Simulation summary

DFT (PBEsol) run on IrPdSi2 (space group Pmn21), biaxially strained by -3% in the (001) plane finished: density of states within about 0.2 eV of the Fermi level = 0.191 states/eV per atom, energy relative to the unstrained cell = 30.25 meV/atom, mean in-plane stress, positive in tension = -11.55 GPa
DFT (PBE) run on Si4Ge3C (space group P-43m) finished: density of states within about 0.2 eV of the Fermi level = 0.057 states/eV per atom
DFT (PBE) run on In3GaP4 (space group P-43m) finished: density = 4.477 g/cm³, mean distance to the nearest neighbour = 2.477 Å, lattice constant a = 5.844 Å, mean distance from the P site to its 4 nearest neighbours = 2.532 Å
DFT (PBEsol) run on Ni4PdCuSn2 (space group R-3m) finished: density of states within about 0.2 eV of the Fermi level = 0.554 states/eV per atom
EAM (force field) run on FeCoNiPt (space group P4/mmm) finished: shear modulus (Hill average) = 49.35 GPa, Young's modulus (Hill average) = 135.5 GPa, elastic constant C11 = 250.9 GPa, elastic constant C12 = 140.5 GPa, elastic constant C13 = 170.2 GPa, elastic constant C33 = 174.0 GPa
PBE+D3(BJ) run on PbZrN2 (space group P3m1), under an applied pressure of 3 GPa finished: volume = 18.4 Å³/atom
PET-MAD-S 1.6 (machine-learned potential) run on WMoN2 (space group P63/mmc) finished: elastic constant C44 = 192.0 GPa, Poisson's ratio (Hill average) = 0.262, longitudinal speed of sound in a polycrystal = 6.434 km/s, transverse speed of sound in a polycrystal = 3.656 km/s, elastic Debye temperature = 560.2 K
LDA (VWN)+SOC run on 1T-TiSe2 finished: density of states within about 0.2 eV of the Fermi level = 0.330 states/eV per atom, mean Fermi velocity = 4.140 10⁵ m/s
DFT (PBEsol) run on TaGe (space group P63/mmc) finished: mean Fermi velocity = 5.095 10⁵ m/s
MACE-MPA-0 (machine-learned potential) run on MgLaAlO4 (space group I4mm) (remark: without LO-TO splitting) finished: highest zone-center phonon frequency = 809 cm-1
GLLB-SC run on GeSe, sheet finished: calculated smallest direct gap = 1.924 eV
PET-OMAD-S (machine-learned potential) run on IrNiGe2 (space group Pmn21), biaxially strained by +1% in the (001) plane finished: volume = 14.5 Å³/atom